polar orthorhombic (Pca21) ZrO2 with In on 6.25% of the cation sites and compensating vacancies on 1.56% of the O sites, clamped to the polar phase's (111) plane at 0% biaxial strain, in its own lowest orientation, one quasi-random Zr30In2O63 cell
functional: r2SCAN
remark: not checked against measurements
relative energy with respect to the ferroelectric Pca2_1 film: 0.0 meV per formula unit

amorphous In-Ga-Zn oxide (In:Ga:Zn = 1:4:1), Zn atom (bonded to 4 O; 2.87 Å from the defect) at interstitial H (charge +1; as a hydroxyl; nearest metals Ga at 2.4 Å, Ga at 2.4 Å, Ga at 2.8 Å, Zn at 2.9 Å and Ga at 3.0 Å)
functional: r2SCAN
remark: not checked against measurements; a learned potential made the glass; without the cell's charged background, about 0.2 eV higher per unit of positive charge; with the core hole its sign may differ
Zn 1s binding energy shift without final-state effects, relative to the Zn average in the defect-free film: 0.12 eV
Zn 1s binding energy shift in the initial-state approximation, relative to the same atom without the defect: 0.04 eV

4H-silicon carbide [P6_3mc], platinum substitutional on silicon, 4H polytype, charge 0, spin 1, on the hexagonal site of Si, about Cs symmetry, nucleus: Si with 4 C at 1.85 to 1.89 Å, 3.13 Å from the atom with the most spin, mean of 2 alike
functional: r²SCAN on HSE06 geometries
remark: the ground state is unsure; the isotropic part lacks core polarization
Fermi-contact hyperfine coupling a for silicon-29: -9.91 MHz
²⁹Si anisotropic hyperfine parameter b (with A∥ = a + 2b): -0.73 MHz

(101) surface of α-cristobalite SiO2 with a single-silanol density of 4.9 nm⁻², C atom (in a molecule with no bond to the surface; bonded to H, 2 C and Ir; C-C 1.43 Å, C-Ir 2.27 Å; one of 4 alike) of intact adsorbed (1,5-cyclooctadiene)(ethylcyclopentadienyl)iridium, coverage 0.61 per nm²
functional: r²SCAN+rVV10
C–H bond length: 1.08 angstrom
height relative to the topmost heavy atom of the surface before adsorption: 1.5 angstrom

ZrSiO4 (zirconium silicate) [I4_1/amd], lanthanum substitutional on zirconium adjacent to a fluorine substitutional on oxygen, charge +1, spin 1/2, about C1 symmetry
functional: DD-PBE0 on HSE06 geometries
remark: the defect's images may have set the spin's place
total spin population on the F atoms: 0.00 electrons
total spin population on the La atoms: 0.00 electrons
total spin population on the O atoms: 1.03 electrons
total spin population on the Si atoms: -0.01 electrons
total spin population on the Zr atoms: -0.02 electrons

Ru(Me-amd)2(CO)2 adsorbed on Ru(10-15) precovered with 5.9 O per nm², 1.69 nm² cell, Me-amd: N,N'-dimethylacetamidinate
functional: r²SCAN+rVV10//rev-vdW-DF2
remark: the same calculation in rev-vdW-DF2 missed its lab check on clean surfaces; the layer rearranges into a higher form than its reference, and a lower one may exist; an adsorbed state may be short-lived; the search may have missed a lower arrangement of the layer; it binds differently on the clean surface
ΔE_ads relative to the clean surface (positive = weaker adsorption): 1.74 eV

hydroxyl-covered monoclinic HfO2(-111) with OH densities of 2.3 nm⁻² (terminal) and 2.3 nm⁻² (bridging), surface O atom (bonded to H and Hf, and to S of the adsorbate; accepting an H bond from O; 0.1 Å above the adsorbate-free surface's top heavy atom) beside intact adsorbed SF4, coverage 0.76 per nm²
functional: r²SCAN on r²SCAN+rVV10 geometries
remark: partly dissociated, with a bond stretched by over 18%; at best metastable, as a reacted form is lower
atoms-in-molecules (AIM) charge on O in the ground state: -1.20 e
Bader charge on core-ionised O, counting the hole's positive charge: -0.78 e

SiH3SiHSiH3 adsorbed on Ru/Si-terminated CsCl-type RuSi(110) precovered with 3.1 PF3 per nm², 0.97 nm² cell
functional: optB88-vdW//rev-vdW-DF2
remark: the same calculation in rev-vdW-DF2 missed its lab check on clean surfaces; an adsorbate has partly split; an adsorbed state may be short-lived; a bond is so stretched that an adsorbate may be little more than its pieces
ΔE_ads relative to the clean surface (positive = weaker adsorption): 0.79 eV

MgZnO2 [Pmc2_1], carbon substitutional on zinc, an ordered alloy, with the pure elements as reservoirs
functional: HSE06
remark: not checked against measurements
defect formation energy with EF halfway between the VBM and CBM: 2.73 eV
q minimizing the formation energy E_f(q) at EF = Eg/2 above the VBM: 2 e
formation energy at the VBM for charge state +2: -1.14 eV

In-Ga-Zn oxide (amorphous, 5:1:6 metal atomic ratio), In atom (bonded to 5 O at 2.10 to 2.23 Å), defect-free, quenched sample 7
functional: r2SCAN
remark: such values missed their lab check, which had only other elements; a learned potential made the glass
indium-115 quadrupolar coupling C_Q: 169 MHz
EFG asymmetry parameter η: 0.79

a-InGaO (In:Ga = 1:5), Ga atom (neighbours O at 1.82, 1.84 and 1.88 Å; H at 1.59 Å; nearest metal Ga at 2.87 Å; 1.59 Å from the defect) at an O vacancy holding two H (charge +2; as one H on metal and a hydroxyl; the missing O was bonded to 3 Ga; nearest metals Ga at 1.8 Å, Ga at 2.1 Å, Ga at 2.1 Å, Ga at 3.1 Å and Ga at 3.6 Å)
functional: HSE06 ΔSCF on r²SCAN geometries
remark: not checked against measurements; a learned potential made the glass; without the cell's charged background, about 0.2 eV higher per unit of positive charge
Ga 2p core-level shift (CLS) from the mean Ga binding energy in the pristine film: -0.03 eV

interstitial-type O defect near the boundary of non-crystalline HfO2 on non-crystalline InGa3Zn2O8, 2.5 Å into the amorphous HfO2 from interface 1, bonded to 2 Hf + 1 O at charge +2, bonded to 3 Hf + 1 Zn at charge -2
functional: HISS
remark: one site in one model; includes a wider rearrangement of the stack; the defect moves or rebonds away from this site; the same calculation in HSE06 missed its lab check
Fermi level above the amorphous InGa3Zn2O8 VBM at which charge states 0 and -2 have equal formation energy: 2.97 eV

zincblende gallium arsenide, hydrogen interstitial adjacent to an arsenic vacancy, net spin 0 μB at charge 0 and 1 μB at charge -1, in a metastable form at charge 0 and -1
functional: r2SCAN
remark: one charge is never the lowest (negative U); from an extrapolated curve; such values missed their lab check
relaxation energy in charge state -1, from the equilibrium geometry of charge state 0: 0.43 eV
SHR in charge state -1, from the geometry of charge state 0: 37

hydrogen-passivated Si(111) surface with one H per outermost Si atom, Br atom (bonded to Si of the surface; one of 2 alike) of reacted Br2 (split into 2 × Br (on Si)), coverage 0.87 per nm²
functional: r²SCAN+rVV10
remark: other products may be lower
bond length between adsorbate Br and surface Si: 2.25 angstrom
height relative to the topmost heavy atom of the surface before adsorption: 2.2 angstrom

perovskite BaTiO3 with 1 Sc for Ti and 1 F for O in 8 formula units, lowest arrangement found, stress-free, space group Cm, pseudocubic axes a ≤ b ≤ c
functional: LDA
remark: not checked against measurements
lattice parameter a: 3.954 angstrom
b-axis length: 3.954 angstrom
unit cell parameter c: 4.002 angstrom
V/f.u.: 62.56 Å3
mean interoctahedral B–X–B bond angle: 174.3 degrees
maximum lattice angle deviation from 90°: 0.1 degrees

WC [P-6m2], WC-type structure, in shear on (10-11) along [-12-10], other stresses relaxed
functional: r2SCAN
lowest phonon frequency at 17.5% shear strain (small-supercell wavevectors, translational modes excluded, negative if imaginary): 3.62 THz